Calculated properties

When Hf3Si3N8 in Pm is calculated with PET-OMat-S (machine-learned potential), the volume is 13.6 Å³/atom.
When the point defect Al_In^× in In2GaAlO6 in P-6m2 (30-atom supercell, elemental reference states) is calculated with PBEsol, the formation energy is -3.01 eV.
When the point defect Ta_W^× in TaWSi4 in Cmmm (36 atoms/cell) is calculated with PBEsol, the DOS near EF (about ±0.4 eV) is 0.243 states/eV per atom.
We ran MACE-MPA-0 (machine-learned potential) on PtIr3Ge2Si2 in Pm and found that its volume is 15.4 Å³/atom.